Relaxed structures from a DFT study of these cases:
- a 2-atom Zn cluster on hydroxylated monoclinic HfO2(-111), with 2.3 terminal OH and 2.3 bridging OH per nm²
- a single Zn adatom on hydroxylated monoclinic HfO2(-111), with 2.3 terminal OH and 2.3 bridging OH per nm²
- a 3-atom Zn cluster on hydroxylated monoclinic HfO2(-111), with 2.3 terminal OH and 2.3 bridging OH per nm²
- a 4-atom Zn cluster on hydroxylated monoclinic HfO2(-111), with 2.3 terminal OH and 2.3 bridging OH per nm²
- a 5-atom Zn cluster on hydroxylated monoclinic HfO2(-111), with 2.3 terminal OH and 2.3 bridging OH per nm²
- a 6-atom Zn cluster on hydroxylated monoclinic HfO2(-111), with 2.3 terminal OH and 2.3 bridging OH per nm²

They can include metastable forms and reference structures, such as a clean host or a free molecule. Learned potentials proposed many of the starting structures, and made any amorphous part.

A slab (H12Hf36O78Zn3), relaxed in r2SCAN+rVV10 with the first 45 atoms held:
129
Lattice="11.8704 0 0 -4.9449 11.0328 0 0 0 29.8" pbc="T T F"
H 5.752 0.768 2.002
H 0.146 4.445 2.002
H 6.412 8.123 2.002
O 6.536 0.736 2.554
O 0.931 4.414 2.554
O 7.197 8.091 2.554
H 7.313 2.318 2.788
H 1.708 5.995 2.788
H -3.897 9.673 2.788
O 7.826 3.063 3.194
O 2.221 6.74 3.194
O -3.384 10.418 3.194
O 10.59 0.437 3.717
O 4.985 4.115 3.717
O -0.62 7.792 3.717
O 4.18 0.523 3.891
O -1.425 4.201 3.891
O 4.84 7.878 3.891
O 1.743 1.993 4.308
Hf 9.5 2.306 4.263
O 8.008 5.67 4.308
Hf 3.895 5.984 4.263
O 2.403 9.348 4.308
Hf -1.71 9.662 4.263
Hf 6.26 0.164 4.484
O 8.253 0.694 4.527
Hf 3.756 2.563 4.467
Hf 0.655 3.842 4.484
O 2.648 4.372 4.527
Hf -1.849 6.241 4.467
Hf 6.92 7.519 4.484
O -2.957 8.05 4.527
Hf 4.416 9.918 4.467
Hf 0.508 0.409 4.787
Hf 6.773 4.087 4.787
Hf 1.168 7.764 4.787
O 5.818 2.115 5.187
O 0.212 5.793 5.187
O 6.478 9.47 5.187
O -0.556 2.245 5.378
O 5.71 5.923 5.378
O 0.105 9.6 5.378
O 8.502 3.201 5.728
O 2.897 6.879 5.728
O -2.708 10.556 5.728
O 3.7 2.767 6.438
O -1.906 6.448 6.432
O 4.361 10.125 6.433
O 6.612 0.155 6.795
O 1.011 3.824 6.791
O 7.275 7.503 6.786
O 0.203 0.299 6.937
O 6.471 3.974 6.942
O 0.864 7.657 6.942
Hf 5.484 1.982 7.305
Hf -0.112 5.656 7.294
Hf 6.154 9.332 7.295
Hf -0.27 2.277 7.541
Hf 5.998 5.955 7.546
O 4.223 0.412 7.617
O -1.382 4.091 7.606
O 4.887 7.768 7.611
Hf 0.391 9.637 7.567
O 9.619 1.682 7.676
Hf 8.514 3.5 7.746
O 4.024 5.356 7.679
Hf 2.908 7.173 7.747
O -1.582 9.037 7.685
Hf -2.695 10.848 7.755
Hf 8.361 0.114 7.981
Hf 2.763 3.794 7.994
Hf -2.85 7.474 7.984
O 8.036 5.472 8.349
O 2.436 9.152 8.342
O 1.762 1.791 8.355
O 7.233 1.953 8.525
O 1.633 5.632 8.497
O -3.972 9.309 8.501
O -1.062 6.674 8.842
O 5.208 10.358 8.844
O 4.549 2.985 8.871
O -0.297 2.537 9.572
O 5.989 6.22 9.574
O 0.394 9.908 9.601
O 8.81 3.526 9.911
O 3.208 7.204 9.912
O -2.4 10.878 9.94
O 2.414 3.672 10.08
O -3.188 7.333 10.079
O 3.088 11.017 10.088
Hf 1.449 1.681 10.492
Hf 7.737 5.368 10.505
Hf 2.136 9.025 10.491
O -0.01 5.063 10.738
O 6.262 8.749 10.733
O 5.61 1.395 10.849
Hf 7.603 1.939 10.758
Hf 1.984 5.609 10.794
Hf -1.113 6.887 10.805
Hf -3.611 9.28 10.809
Hf 5.158 10.561 10.806
Hf 4.481 3.242 10.856
O 0.235 0.096 10.996
Hf -1.26 3.478 11.04
O 6.518 3.778 10.975
Hf 5.011 7.154 11.036
O 0.903 7.442 10.972
Hf -0.614 10.821 11.109
O 9.639 1.57 11.412
O 4.055 5.264 11.4
O -1.537 8.892 11.368
O 3.224 1.696 11.529
O -2.345 5.336 11.571
O 3.932 9.018 11.568
O 0.405 2.709 12.099
O 6.688 6.39 12.096
O 1.132 9.992 12.092
H 0.926 3.45 12.505
H 7.205 7.131 12.508
H 1.63 10.648 12.603
O 1.699 5.029 12.726
O 7.968 8.697 12.729
O 7.363 1.529 12.823
H 8.192 1.535 13.314
H 2.492 5.022 13.272
H -3.136 8.731 13.309
Zn 5.557 2.19 13.606
Zn 3.505 0.541 13.864
Zn 2.935 2.774 14.776

A slab (H12Hf36O78Zn3), relaxed in r2SCAN+rVV10 with the first 45 atoms held:
129
Lattice="11.8704 0 0 -4.9449 11.0328 0 0 0 29.8" pbc="T T F"
H 5.752 0.768 2.002
H 0.146 4.445 2.002
H 6.412 8.123 2.002
O 6.536 0.736 2.554
O 0.931 4.414 2.554
O 7.197 8.091 2.554
H 7.313 2.318 2.788
H 1.708 5.995 2.788
H -3.897 9.673 2.788
O 7.826 3.063 3.194
O 2.221 6.74 3.194
O -3.384 10.418 3.194
O 10.59 0.437 3.717
O 4.985 4.115 3.717
O -0.62 7.792 3.717
O 4.18 0.523 3.891
O -1.425 4.201 3.891
O 4.84 7.878 3.891
O 1.743 1.993 4.308
Hf 9.5 2.306 4.263
O 8.008 5.67 4.308
Hf 3.895 5.984 4.263
O 2.403 9.348 4.308
Hf -1.71 9.662 4.263
Hf 6.26 0.164 4.484
O 8.253 0.694 4.527
Hf 3.756 2.563 4.467
Hf 0.655 3.842 4.484
O 2.648 4.372 4.527
Hf -1.849 6.241 4.467
Hf 6.92 7.519 4.484
O -2.957 8.05 4.527
Hf 4.416 9.918 4.467
Hf 0.508 0.409 4.787
Hf 6.773 4.087 4.787
Hf 1.168 7.764 4.787
O 5.818 2.115 5.187
O 0.212 5.793 5.187
O 6.478 9.47 5.187
O -0.556 2.245 5.378
O 5.71 5.923 5.378
O 0.105 9.6 5.378
O 8.502 3.201 5.728
O 2.897 6.879 5.728
O -2.708 10.556 5.728
O 3.7 2.769 6.438
O -1.904 6.447 6.433
O 4.359 10.124 6.434
O 6.611 0.154 6.795
O 1.012 3.825 6.792
O 7.274 7.502 6.783
O 0.203 0.298 6.938
O 6.472 3.975 6.942
O 0.865 7.656 6.941
Hf 5.481 1.983 7.308
Hf -0.11 5.656 7.295
Hf 6.153 9.33 7.294
Hf -0.269 2.279 7.54
Hf 5.998 5.955 7.547
O 4.221 0.412 7.619
O -1.383 4.093 7.605
O 4.884 7.768 7.612
Hf 0.39 9.636 7.561
O 9.62 1.682 7.674
Hf 8.514 3.5 7.746
O 4.024 5.357 7.681
Hf 2.907 7.171 7.749
O -1.583 9.036 7.681
Hf -2.699 10.846 7.755
Hf 8.361 0.115 7.981
Hf 2.765 3.793 8.001
Hf -2.849 7.474 7.983
O 2.433 9.152 8.348
O 1.762 1.791 8.354
O 8.037 5.474 8.35
O 7.234 1.952 8.523
O 1.633 5.632 8.504
O -3.977 9.303 8.499
O -1.057 6.679 8.846
O 5.206 10.358 8.845
O 4.549 2.987 8.874
O -0.298 2.54 9.571
O 5.993 6.228 9.574
O 0.387 9.902 9.597
O 8.814 3.528 9.91
O 3.203 7.207 9.916
O -2.41 10.861 9.926
O 2.414 3.669 10.087
O -3.182 7.336 10.083
O 3.085 11.016 10.09
Hf 1.449 1.677 10.493
Hf 7.738 5.369 10.503
Hf 2.133 9.028 10.496
O -0.011 5.069 10.748
O 6.258 8.749 10.739
O 5.61 1.393 10.833
Hf 7.6 1.942 10.755
Hf 1.985 5.606 10.806
Hf -1.112 6.889 10.81
Hf -3.617 9.279 10.809
Hf 5.155 10.561 10.808
Hf 4.477 3.227 10.872
O 0.232 0.094 11.001
Hf -1.258 3.476 11.04
O 6.519 3.779 10.968
Hf 5.008 7.15 11.037
O 0.903 7.446 10.996
Hf -0.617 10.825 11.085
O 9.636 1.57 11.414
O 4.056 5.265 11.396
O -1.54 8.906 11.392
O 3.221 1.666 11.51
O -2.346 5.338 11.574
O 3.926 9.019 11.572
O 0.407 2.708 12.097
O 6.687 6.389 12.097
O 1.125 10.027 12.098
H 0.933 3.456 12.492
H 7.202 7.13 12.51
H 1.635 10.726 12.547
O 1.717 4.982 12.726
O -3.899 8.703 12.736
O 7.351 1.531 12.816
H 8.191 1.506 13.286
H 2.514 4.913 13.259
H -3.117 8.703 13.295
Zn 5.672 2.562 13.655
Zn 3.991 0.508 14.057
Zn 5.58 1.336 16.022

A slab (H12Hf36O78Zn3), relaxed in r2SCAN+rVV10 with the first 45 atoms held:
129
Lattice="11.8704 0 0 -4.9449 11.0328 0 0 0 29.8" pbc="T T F"
H 5.752 0.768 2.002
H 0.146 4.445 2.002
H 6.412 8.123 2.002
O 6.536 0.736 2.554
O 0.931 4.414 2.554
O 7.197 8.091 2.554
H 7.313 2.318 2.788
H 1.708 5.995 2.788
H -3.897 9.673 2.788
O 7.826 3.063 3.194
O 2.221 6.74 3.194
O -3.384 10.418 3.194
O 10.59 0.437 3.717
O 4.985 4.115 3.717
O -0.62 7.792 3.717
O 4.18 0.523 3.891
O -1.425 4.201 3.891
O 4.84 7.878 3.891
O 1.743 1.993 4.308
Hf 9.5 2.306 4.263
O 8.008 5.67 4.308
Hf 3.895 5.984 4.263
O 2.403 9.348 4.308
Hf -1.71 9.662 4.263
Hf 6.26 0.164 4.484
O 8.253 0.694 4.527
Hf 3.756 2.563 4.467
Hf 0.655 3.842 4.484
O 2.648 4.372 4.527
Hf -1.849 6.241 4.467
Hf 6.92 7.519 4.484
O -2.957 8.05 4.527
Hf 4.416 9.918 4.467
Hf 0.508 0.409 4.787
Hf 6.773 4.087 4.787
Hf 1.168 7.764 4.787
O 5.818 2.115 5.187
O 0.212 5.793 5.187
O 6.478 9.47 5.187
O -0.556 2.245 5.378
O 5.71 5.923 5.378
O 0.105 9.6 5.378
O 8.502 3.201 5.728
O 2.897 6.879 5.728
O -2.708 10.556 5.728
O 3.7 2.772 6.438
O -1.901 6.449 6.433
O 4.357 10.116 6.432
O 6.611 0.154 6.79
O 1.014 3.826 6.796
O 7.271 7.503 6.789
O 0.202 0.298 6.936
O 6.47 3.979 6.945
O 0.866 7.653 6.94
Hf 5.481 1.984 7.303
Hf -0.108 5.656 7.297
Hf 6.153 9.327 7.293
Hf -0.268 2.277 7.542
Hf 0.39 9.633 7.543
O 4.22 0.41 7.609
O -1.378 4.093 7.607
Hf 5.995 5.957 7.579
O 4.884 7.767 7.622
O 9.619 1.684 7.671
Hf 8.514 3.508 7.741
O 4.022 5.353 7.691
O -1.584 9.036 7.678
Hf 2.912 7.168 7.755
Hf -2.703 10.847 7.751
Hf 8.362 0.118 7.97
Hf 2.763 3.788 8.005
Hf -2.85 7.475 7.983
O 8.045 5.481 8.347
O 1.761 1.787 8.354
O 2.428 9.147 8.35
O 7.234 1.962 8.513
O 1.638 5.631 8.515
O -3.981 9.303 8.503
O -1.053 6.683 8.846
O 5.212 10.364 8.838
O 4.543 2.971 8.873
O -0.3 2.526 9.574
O 5.99 6.214 9.605
O 0.384 9.911 9.575
O 8.814 3.528 9.902
O 3.204 7.218 9.945
O -2.414 10.861 9.914
O 8.02 0.003 10.062
O 2.4 3.643 10.094
O -3.172 7.345 10.084
Hf 1.457 1.675 10.504
Hf 7.724 5.372 10.5
Hf 2.127 9.034 10.494
Hf 7.609 1.945 10.73
O -0.006 5.07 10.738
O 5.622 1.385 10.827
Hf 1.995 5.604 10.806
Hf -1.109 6.888 10.809
O 6.251 8.758 10.777
Hf -3.623 9.278 10.815
Hf 5.155 10.584 10.795
Hf 4.47 3.213 10.865
O 0.24 0.095 11.01
Hf -1.255 3.484 11.034
O 6.521 3.765 10.988
O 0.9 7.449 10.996
Hf -0.614 10.82 11.035
Hf 4.982 7.192 11.114
O 4.056 5.214 11.348
O 9.63 1.579 11.416
O -1.539 8.928 11.412
O 3.903 9.096 11.53
O 3.236 1.626 11.551
O -2.336 5.338 11.567
O 0.404 2.711 12.097
O 6.747 6.373 12.098
O 1.065 10.035 12.116
H 0.928 3.459 12.495
H 7.248 7.124 12.513
H 1.596 10.726 12.551
O 1.704 4.984 12.729
O -3.88 8.689 12.747
O 7.363 1.511 12.817
H 8.212 1.478 13.272
H 2.488 4.925 13.283
H -3.078 8.656 13.275
Zn 5.793 2.594 13.527
Zn 4.549 6.808 13.93
Zn 5.242 4.638 14.974

A slab (H12Hf36O78Zn3), relaxed in PBEsol with the first 45 atoms held:
129
Lattice="11.8704 0 0 -4.9449 11.0328 0 0 0 29.8" pbc="T T F"
H 5.752 0.768 2.002
H 0.146 4.445 2.002
H 6.412 8.123 2.002
O 6.536 0.736 2.554
O 0.931 4.414 2.554
O 7.197 8.091 2.554
H 7.313 2.318 2.788
H 1.708 5.995 2.788
H -3.897 9.673 2.788
O 7.826 3.063 3.194
O 2.221 6.74 3.194
O -3.384 10.418 3.194
O 10.59 0.437 3.717
O 4.985 4.115 3.717
O -0.62 7.792 3.717
O 4.18 0.523 3.891
O -1.425 4.201 3.891
O 4.84 7.878 3.891
O 1.743 1.993 4.308
Hf 9.5 2.306 4.263
O 8.008 5.67 4.308
Hf 3.895 5.984 4.263
O 2.403 9.348 4.308
Hf -1.71 9.662 4.263
Hf 6.26 0.164 4.484
O 8.253 0.694 4.527
Hf 3.756 2.563 4.467
Hf 0.655 3.842 4.484
O 2.648 4.372 4.527
Hf -1.849 6.241 4.467
Hf 6.92 7.519 4.484
O -2.957 8.05 4.527
Hf 4.416 9.918 4.467
Hf 0.508 0.409 4.787
Hf 6.773 4.087 4.787
Hf 1.168 7.764 4.787
O 5.818 2.115 5.187
O 0.212 5.793 5.187
O 6.478 9.47 5.187
O -0.556 2.245 5.378
O 5.71 5.923 5.378
O 0.105 9.6 5.378
O 8.502 3.201 5.728
O 2.897 6.879 5.728
O -2.708 10.556 5.728
O 3.704 2.778 6.438
O -1.903 6.443 6.431
O 4.357 10.127 6.431
O 6.613 0.158 6.797
O 1.013 3.829 6.799
O 7.271 7.507 6.782
O 0.207 0.304 6.94
O 6.476 3.978 6.938
O 0.868 7.652 6.935
Hf 5.479 1.987 7.306
Hf -0.107 5.647 7.288
Hf 6.148 9.329 7.285
Hf 5.996 5.959 7.541
Hf 0.395 9.639 7.543
O 4.22 0.413 7.606
Hf -0.263 2.286 7.573
O -1.381 4.091 7.606
O 4.878 7.768 7.603
O 9.624 1.682 7.685
Hf 8.52 3.495 7.745
O 4.024 5.363 7.693
O -1.584 9.042 7.674
Hf 2.898 7.168 7.75
Hf -2.706 10.857 7.751
Hf 8.361 0.118 7.985
Hf 2.769 3.793 8.013
Hf -2.843 7.487 7.969
O 8.031 5.475 8.341
O 1.768 1.801 8.357
O 2.42 9.146 8.351
O 7.246 1.961 8.521
O 1.63 5.626 8.517
O -3.982 9.308 8.497
O -1.049 6.684 8.835
O 5.199 10.343 8.838
O 4.551 2.987 8.87
O -0.296 2.53 9.601
O 5.997 6.248 9.573
O 0.374 9.899 9.575
O 8.827 3.554 9.934
O 3.188 7.21 9.922
O -2.417 10.861 9.904
O 2.428 3.666 10.102
O -3.177 7.356 10.05
O 3.058 11.002 10.075
Hf 1.437 1.675 10.506
Hf 7.743 5.375 10.463
Hf 2.124 9.04 10.501
Hf 7.615 1.947 10.745
O 5.617 1.401 10.78
O -0.025 5.091 10.8
Hf 1.979 5.605 10.815
Hf -1.11 6.92 10.791
O 6.258 8.736 10.756
Hf -3.622 9.286 10.778
Hf 5.144 10.554 10.796
Hf 4.467 3.212 10.884
O 0.236 0.074 11.018
O 6.527 3.797 10.97
Hf 4.985 7.152 11.028
O 0.902 7.459 11.016
Hf -0.608 10.841 11.033
Hf -1.261 3.489 11.134
O 9.635 1.515 11.332
O 4.058 5.277 11.406
O -1.559 8.94 11.419
O 3.243 1.625 11.527
O -2.366 5.423 11.552
O 3.916 9.019 11.565
O 0.469 2.711 12.08
O 6.678 6.407 12.147
O 1.078 10.077 12.102
H 0.988 3.485 12.496
H 7.232 7.252 12.458
H 1.598 10.82 12.511
O 1.742 4.923 12.722
O 7.957 8.552 12.688
O 7.311 1.497 12.794
H 2.569 4.82 13.223
H -3.097 8.471 13.207
H 8.161 1.527 13.28
Zn 5.698 2.795 13.511
Zn 9.271 3.931 13.694
Zn 6.943 4.977 13.88

A slab (H12Hf36O78Zn3), relaxed in rev-vdW-DF2 with the first 45 atoms held:
129
Lattice="11.8704 0 0 -4.9449 11.0328 0 0 0 29.8" pbc="T T F"
H 5.752 0.768 2.002
H 0.146 4.445 2.002
H 6.412 8.123 2.002
O 6.536 0.736 2.554
O 0.931 4.414 2.554
O 7.197 8.091 2.554
H 7.313 2.318 2.788
H 1.708 5.995 2.788
H -3.897 9.673 2.788
O 7.826 3.063 3.194
O 2.221 6.74 3.194
O -3.384 10.418 3.194
O 10.59 0.437 3.717
O 4.985 4.115 3.717
O -0.62 7.792 3.717
O 4.18 0.523 3.891
O -1.425 4.201 3.891
O 4.84 7.878 3.891
O 1.743 1.993 4.308
Hf 9.5 2.306 4.263
O 8.008 5.67 4.308
Hf 3.895 5.984 4.263
O 2.403 9.348 4.308
Hf -1.71 9.662 4.263
Hf 6.26 0.164 4.484
O 8.253 0.694 4.527
Hf 3.756 2.563 4.467
Hf 0.655 3.842 4.484
O 2.648 4.372 4.527
Hf -1.849 6.241 4.467
Hf 6.92 7.519 4.484
O -2.957 8.05 4.527
Hf 4.416 9.918 4.467
Hf 0.508 0.409 4.787
Hf 6.773 4.087 4.787
Hf 1.168 7.764 4.787
O 5.818 2.115 5.187
O 0.212 5.793 5.187
O 6.478 9.47 5.187
O -0.556 2.245 5.378
O 5.71 5.923 5.378
O 0.105 9.6 5.378
O 8.502 3.201 5.728
O 2.897 6.879 5.728
O -2.708 10.556 5.728
O -1.91 6.44 6.448
O 4.353 10.123 6.448
O 3.697 2.774 6.452
O 6.615 0.151 6.809
O 1.015 3.826 6.811
O 7.276 7.503 6.799
O 0.203 0.298 6.957
O 6.471 3.973 6.957
O 0.866 7.649 6.955
Hf 5.482 1.984 7.323
Hf -0.109 5.652 7.311
Hf 6.149 9.331 7.309
O 4.219 0.411 7.638
Hf -0.266 2.281 7.589
O -1.384 4.09 7.633
Hf 5.998 5.954 7.569
O 4.879 7.766 7.632
Hf 0.394 9.633 7.571
O 9.622 1.675 7.696
O 4.022 5.353 7.7
O -1.586 9.032 7.688
Hf 8.512 3.488 7.768
Hf 2.899 7.163 7.771
Hf -2.708 10.846 7.77
Hf 8.357 0.109 8.018
Hf 2.762 3.786 8.038
Hf -2.848 7.471 8.009
O 1.766 1.793 8.391
O 8.035 5.468 8.382
O 2.426 9.143 8.387
O -3.983 9.299 8.535
O 7.235 1.949 8.553
O 1.626 5.621 8.551
O 4.552 2.987 8.905
O -1.048 6.675 8.883
O 5.208 10.351 8.881
O -0.298 2.529 9.636
O 5.977 6.212 9.615
O 0.373 9.884 9.618
O -2.408 10.853 9.946
O 8.821 3.533 9.972
O 3.194 7.2 9.963
O -3.179 7.338 10.117
O 3.068 10.999 10.132
O 2.425 3.652 10.15
Hf 7.735 5.361 10.535
Hf 1.454 1.665 10.553
Hf 2.13 9.028 10.557
O 5.607 1.383 10.826
Hf 7.603 1.932 10.834
O -0.018 5.066 10.825
O 6.256 8.729 10.789
Hf 4.475 3.199 10.917
Hf 1.983 5.597 10.882
Hf -1.112 6.896 10.856
Hf -3.622 9.274 10.854
Hf 5.147 10.55 10.856
O 6.515 3.778 11.041
O 0.236 0.077 11.067
Hf 4.996 7.137 11.094
O 0.901 7.448 11.073
Hf -0.609 10.816 11.096
Hf -1.262 3.468 11.161
O 9.647 1.528 11.444
O 4.059 5.253 11.468
O -1.555 8.918 11.489
O 3.242 1.615 11.616
O -2.362 5.374 11.634
O 3.917 9.009 11.647
O 0.46 2.684 12.154
O 6.686 6.382 12.182
O 1.078 10.058 12.176
H 7.209 7.177 12.541
H 0.971 3.437 12.584
H 1.594 10.8 12.594
O 1.727 4.986 12.818
O 7.954 8.639 12.79
O 7.312 1.461 12.85
H 8.151 1.408 13.344
H -3.12 8.592 13.344
H 2.535 4.916 13.354
Zn 5.501 2.925 13.797
Zn 9.639 3.863 14.074
Zn 7.136 5.006 14.602

A slab (H12Hf36O78Zn3), relaxed in PBEsol with the first 45 atoms held:
129
Lattice="11.8704 0 0 -4.9449 11.0328 0 0 0 29.8" pbc="T T F"
H 5.752 0.768 2.002
H 0.146 4.445 2.002
H 6.412 8.123 2.002
O 6.536 0.736 2.554
O 0.931 4.414 2.554
O 7.197 8.091 2.554
H 7.313 2.318 2.788
H 1.708 5.995 2.788
H -3.897 9.673 2.788
O 7.826 3.063 3.194
O 2.221 6.74 3.194
O -3.384 10.418 3.194
O 10.59 0.437 3.717
O 4.985 4.115 3.717
O -0.62 7.792 3.717
O 4.18 0.523 3.891
O -1.425 4.201 3.891
O 4.84 7.878 3.891
O 1.743 1.993 4.308
Hf 9.5 2.306 4.263
O 8.008 5.67 4.308
Hf 3.895 5.984 4.263
O 2.403 9.348 4.308
Hf -1.71 9.662 4.263
Hf 6.26 0.164 4.484
O 8.253 0.694 4.527
Hf 3.756 2.563 4.467
Hf 0.655 3.842 4.484
O 2.648 4.372 4.527
Hf -1.849 6.241 4.467
Hf 6.92 7.519 4.484
O -2.957 8.05 4.527
Hf 4.416 9.918 4.467
Hf 0.508 0.409 4.787
Hf 6.773 4.087 4.787
Hf 1.168 7.764 4.787
O 5.818 2.115 5.187
O 0.212 5.793 5.187
O 6.478 9.47 5.187
O -0.556 2.245 5.378
O 5.71 5.923 5.378
O 0.105 9.6 5.378
O 8.502 3.201 5.728
O 2.897 6.879 5.728
O -2.708 10.556 5.728
O 3.702 2.772 6.437
O -1.903 6.452 6.432
O 4.362 10.129 6.432
O 6.61 0.156 6.796
O 1.013 3.829 6.791
O 7.275 7.505 6.784
O 0.206 0.3 6.935
O 6.475 3.977 6.938
O 0.869 7.657 6.94
Hf 5.48 1.98 7.302
Hf -0.11 5.653 7.288
Hf 6.152 9.328 7.287
Hf -0.264 2.283 7.538
Hf 6.002 5.959 7.544
O 4.218 0.412 7.609
O -1.385 4.094 7.593
O 4.882 7.769 7.601
Hf 0.394 9.64 7.563
O 9.624 1.685 7.683
Hf 8.511 3.502 7.747
O 4.026 5.361 7.686
Hf 2.903 7.171 7.75
O -1.582 9.04 7.688
Hf -2.703 10.848 7.756
Hf 8.364 0.12 7.983
Hf 2.768 3.798 8.002
Hf -2.847 7.479 7.984
O 2.432 9.152 8.35
O 1.756 1.793 8.357
O 8.031 5.477 8.353
O 7.236 1.953 8.521
O 1.633 5.631 8.506
O -3.977 9.305 8.502
O -1.056 6.676 8.84
O 5.209 10.355 8.84
O 4.552 2.991 8.864
O -0.299 2.555 9.567
O 5.991 6.24 9.571
O 0.384 9.9 9.594
O 8.811 3.532 9.911
O 3.2 7.207 9.917
O -2.411 10.867 9.929
O 2.42 3.673 10.082
O -3.176 7.342 10.075
O 3.092 11.02 10.083
Hf 1.443 1.684 10.498
Hf 7.734 5.374 10.507
Hf 2.13 9.03 10.496
Hf 7.604 1.947 10.747
O 6.261 8.759 10.748
O 5.608 1.4 10.816
O -0.008 5.081 10.759
Hf 1.989 5.611 10.797
Hf -1.113 6.891 10.801
Hf -3.614 9.285 10.798
Hf 5.151 10.56 10.801
Hf 4.476 3.226 10.863
O 0.231 0.097 11.005
Hf -1.253 3.48 11.043
O 6.52 3.779 10.979
Hf 5.013 7.152 11.041
O 0.905 7.449 11.008
Hf -0.616 10.835 11.088
O 9.633 1.578 11.417
O 4.055 5.267 11.409
O -1.542 8.914 11.399
O 3.225 1.672 11.509
O -2.341 5.347 11.563
O 3.93 9.021 11.559
O 0.417 2.73 12.085
O 6.698 6.41 12.086
O 1.137 10.05 12.089
H 0.96 3.52 12.46
H 7.227 7.196 12.474
H 1.658 10.796 12.49
O 1.718 4.911 12.703
O 7.973 8.63 12.713
O 7.332 1.437 12.786
H 2.541 4.812 13.212
H -3.086 8.591 13.246
H 8.18 1.411 13.264
Zn 5.603 2.468 13.625
Zn 4.049 0.317 14.078
Zn 5.236 1.502 16.085

A slab (H12Hf36O78Zn3), relaxed in rev-vdW-DF2 with the first 45 atoms held:
129
Lattice="11.8704 0 0 -4.9449 11.0328 0 0 0 29.8" pbc="T T F"
H 5.752 0.768 2.002
H 0.146 4.445 2.002
H 6.412 8.123 2.002
O 6.536 0.736 2.554
O 0.931 4.414 2.554
O 7.197 8.091 2.554
H 7.313 2.318 2.788
H 1.708 5.995 2.788
H -3.897 9.673 2.788
O 7.826 3.063 3.194
O 2.221 6.74 3.194
O -3.384 10.418 3.194
O 10.59 0.437 3.717
O 4.985 4.115 3.717
O -0.62 7.792 3.717
O 4.18 0.523 3.891
O -1.425 4.201 3.891
O 4.84 7.878 3.891
O 1.743 1.993 4.308
Hf 9.5 2.306 4.263
O 8.008 5.67 4.308
Hf 3.895 5.984 4.263
O 2.403 9.348 4.308
Hf -1.71 9.662 4.263
Hf 6.26 0.164 4.484
O 8.253 0.694 4.527
Hf 3.756 2.563 4.467
Hf 0.655 3.842 4.484
O 2.648 4.372 4.527
Hf -1.849 6.241 4.467
Hf 6.92 7.519 4.484
O -2.957 8.05 4.527
Hf 4.416 9.918 4.467
Hf 0.508 0.409 4.787
Hf 6.773 4.087 4.787
Hf 1.168 7.764 4.787
O 5.818 2.115 5.187
O 0.212 5.793 5.187
O 6.478 9.47 5.187
O -0.556 2.245 5.378
O 5.71 5.923 5.378
O 0.105 9.6 5.378
O 8.502 3.201 5.728
O 2.897 6.879 5.728
O -2.708 10.556 5.728
O -1.908 6.448 6.448
O 4.355 10.124 6.448
O 3.696 2.769 6.452
O 6.615 0.154 6.811
O 1.016 3.824 6.808
O 7.278 7.502 6.8
O 0.204 0.296 6.954
O 6.472 3.972 6.959
O 0.866 7.653 6.958
Hf 5.482 1.982 7.323
Hf -0.111 5.655 7.311
Hf 6.152 9.33 7.309
O 4.218 0.41 7.641
Hf -0.266 2.278 7.567
O -1.386 4.091 7.627
Hf 6 5.954 7.572
O 4.881 7.767 7.633
Hf 0.393 9.635 7.586
O 9.62 1.676 7.694
O 4.023 5.352 7.699
O -1.584 9.03 7.699
Hf 8.508 3.492 7.767
Hf 2.901 7.165 7.769
Hf -2.704 10.84 7.773
Hf 8.36 0.109 8.017
Hf 2.763 3.787 8.033
Hf -2.85 7.468 8.017
O 1.762 1.786 8.391
O 8.035 5.471 8.386
O 2.43 9.147 8.384
O 1.628 5.624 8.542
O -3.981 9.298 8.536
O 7.23 1.946 8.56
O 4.551 2.981 8.907
O -1.052 6.673 8.885
O 5.212 10.351 8.884
O -0.302 2.534 9.612
O 5.985 6.222 9.614
O 0.376 9.889 9.635
O 8.816 3.522 9.951
O 3.203 7.199 9.957
O -2.406 10.856 9.966
O 2.417 3.659 10.136
O -3.18 7.33 10.131
O 3.085 11.007 10.136
Hf 1.452 1.669 10.546
Hf 2.131 9.022 10.549
Hf 7.737 5.359 10.554
Hf 7.598 1.933 10.825
O -0.009 5.059 10.8
O 6.259 8.739 10.79
O 5.604 1.382 10.867
Hf 4.477 3.212 10.914
Hf 1.987 5.599 10.867
Hf -1.113 6.878 10.861
Hf -3.616 9.273 10.87
Hf 5.152 10.551 10.859
O 6.515 3.771 11.029
O 0.234 0.087 11.067
Hf -1.26 3.461 11.104
Hf 5.005 7.138 11.099
O 0.902 7.441 11.065
Hf -0.617 10.816 11.141
O 9.642 1.56 11.48
O 4.055 5.252 11.468
O -1.543 8.899 11.471
O 3.225 1.652 11.594
O -2.347 5.329 11.644
O 3.926 9.008 11.64
O 0.413 2.699 12.165
O 6.689 6.378 12.164
O 1.127 10.031 12.165
H 0.943 3.461 12.565
H 7.21 7.134 12.578
H 1.644 10.763 12.59
O 1.71 4.975 12.801
O 7.962 8.686 12.809
O 7.329 1.457 12.864
H 2.514 4.903 13.341
H 8.17 1.419 13.353
H -3.115 8.668 13.369
Zn 5.526 2.63 13.814
Zn 3.936 0.26 14.245
Zn 5.583 1.283 16.303
